Calculated properties

Within WC, rhombohedral BiAlO3 is found to have a calculated band gap of 2.53 eV.

Zn3InAlO6 (#160) (uniaxially strained by +1% along [0001]) was studied in r²SCAN, where its calculated band gap equals 1.83 eV.

Within PBE, WNiSi (#38) (shear strain of +1.5% between the [010] and [100] directions) is found to have a calculated band gap of 0.00 eV.

Hf3Zr (#25) (under biaxial strain of +1.2% in the (010) plane) was studied in r²SCAN, where its calculated band gap equals 0.00 eV.